Simulation summary

We ran LC-ωPBE-D3(BJ)/SMD//B3LYP-D4 on the aqueous oxidation of the Si-Si bond of Si(OH)3-SiH2CH3 (a cluster model of carbon-doped silicon) by H2O2 (reactants plus 3 explicit H2O, etchant conc. 1 M, multistep oxidative route) (remark: this method missed its lab check) and found that its G(reactant complex) − G(separated reactants) at 25 °C is 26.7 kJ/mol, its free energy of activation from the separated reactants to the first transition state at 25 °C (Si–O bond formation with 3 hydrogen transfers) is 90.2 kJ/mol, its free energy of the adduct intermediate relative to the isolated reactants at 25 °C is 64.6 kJ/mol, its Gibbs free energy of TS2 (Si–O formation, Si–Si and O–O cleavage, H transfer) relative to the separated reactants at 25 °C is 126.5 kJ/mol and its product-complex free energy at 25 °C, referenced to the free reactants is -534.7 kJ/mol. We ran r²SCAN-D4/SMD//B3LYP-D4 on the aqueous cleavage of the Ge-Si bond of GeH2(OH)-SiH3 (a cluster model of SiGe) by F⁻ with NH4⁺ (3 further explicit waters, etchant at 1 mol/L, its parts already together, associative path) (remark: this method missed its lab check) and found that its G(reactant complex) − G(separated reactants) at 25 °C is 20.0 kJ/mol, its ΔG of the first intermediate (adduct) vs. separated reactants at 25 °C is 29.9 kJ/mol, its second-intermediate free energy referenced to the free reactants (bond broken, entering group bonded to the centre, 25 °C) is 129.1 kJ/mol, its Gibbs energy ΔG of transition state 3 (hydrogen transfer step) with respect to infinitely separated reactants at 25 °C is 121.8 kJ/mol and its product-complex free energy at 25 °C, referenced to the free reactants is 22.8 kJ/mol. When the aqueous-phase hydrolysis of the Si-Ge linkage by water in the Si(OH)2F-GeH3 cluster representing SiGe (+3 explicit H2O, pure H2O, associative) is calculated with ωB97M-V/C-PCM//B3LYP-D4 (remark: this method missed its lab check), the G(reactant complex) − G(separated reactants) at 25 °C is 9.4 kJ/mol, the free energy of activation from the separated reactants to the first transition state at 25 °C (Si–O bond formation with 2 hydrogen transfers) is 73.2 kJ/mol, the ΔG of the first intermediate (adduct) vs. separated reactants at 25 °C is 53.6 kJ/mol, the free energy of the second transition state (Si–Ge bond breaking) relative to the isolated reactants at 25 °C is 78.7 kJ/mol, the second-intermediate free energy referenced to the free reactants (bond broken, entering group bonded to the centre, 25 °C) is 48.8 kJ/mol and the Gibbs energy ΔG of transition state 3 (hydrogen transfer step) with respect to infinitely separated reactants at 25 °C is 54.4 kJ/mol. We ran r²SCAN-D4/SMD//B3LYP-D4 on the aqueous cleavage of the Zr-O bond of Zr(OH)3-OZr(OH)3 (a cluster model of ZrO2) by water (4 further explicit waters, in pure water, hydrolysis) (remark: this method missed its lab check; includes the metal's uptake of water; the metal may hold too few waters; forms with a further bridge, which can be much lower, were left out) and found that its G(reactant complex) − G(separated reactants) at 25 °C is -87.4 kJ/mol, its activation free energy ΔG‡ for breaking the Zr-O bond at 25 °C (referenced to infinitely separated reactants) is -42.0 kJ/mol and its product-complex free energy at 25 °C, referenced to the free reactants is -66.9 kJ/mol. We ran ωB97M-V/C-PCM//B3LYP-D4 on the aqueous-phase hydrolysis of the Al-P linkage by water in the AlCl2(H2O)-PH2 cluster representing AlP (hydrolyzed in pure water, 3 more waters included explicitly) (remark: this method missed its lab check; includes the metal's uptake of water; the metal may hold too few waters) and found that its G(reactant complex) − G(separated reactants) at 25 °C is -15.3 kJ/mol, its G(TS1) − G(separated reactants) for H transfer at 25 °C is 22.1 kJ/mol, its free-energy change at 25 °C from the separated reactants to the intermediate with the bond unbroken and no new group besides water on the metal is -83.1 kJ/mol, its free energy of the second transition state (Al–P bond breaking) relative to the isolated reactants at 25 °C is -72.1 kJ/mol and its product-complex free energy at 25 °C, referenced to the free reactants is -98.0 kJ/mol. When the aqueous cleavage of the Si-O bond of SiH(OH)2-OSiH3 (a cluster model of hydrogen silsesquioxane) by HF with H3O⁺ (3 further explicit waters, etchant at 1 mol/L, its parts already together, associative path) is calculated with LC-ωPBE-D3(BJ)/SMD//B3LYP-D4 (remark: this method missed its lab check), the G(reactant complex) − G(separated reactants) at 25 °C is 23.1 kJ/mol. We ran ωB97M-V/C-PCM//B3LYP-D4 on the aqueous-phase hydrolysis of the Zr-O linkage by water in the Zr(OH)F2-OZr(OH)3 cluster representing ZrO2 (hydrolyzed in pure water, 3 more waters included explicitly) (remark: this method missed its lab check; includes the metal's uptake of water; the metal may hold too few waters; forms with a further bridge, which can be much lower, were left out) and found that its G(reactant complex) − G(separated reactants) at 25 °C is -156.8 kJ/mol, its activation free energy ΔG‡ for breaking the Zr-O bond at 25 °C (referenced to infinitely separated reactants) is -96.3 kJ/mol and its product-complex free energy at 25 °C, referenced to the free reactants is -117.4 kJ/mol. When water attack facilitated by NH3(aq) on the SiN_x model cluster Si(NHSiH3)(NH2)2-NHSiH3 with rupture of the Si–N bond (with 3 extra explicit water molecules and 1 M etchant, via an associative route) is calculated with ωB97M-V/SMD//B3LYP-D4 (remark: this method missed its lab check), the G(reactant complex) − G(separated reactants) at 25 °C is 24.2 kJ/mol, the Gibbs free energy difference ΔG at 25 °C of transition state 1 (Si-O formation accompanied by H transfer) with respect to the sum of the isolated reactants is 69.7 kJ/mol, the ΔG of the first intermediate (adduct) vs. separated reactants at 25 °C is 68.5 kJ/mol, the Gibbs free energy of the second intermediate (adduct) relative to the separated reactants at 25 °C is 3.1 kJ/mol, the relative free energy of TS3 (2 H transfers, 25 °C, isolated reactants = 0) is 53.7 kJ/mol and the Gibbs free energy of the third intermediate (adduct) relative to the separated reactants at 25 °C is 36.2 kJ/mol.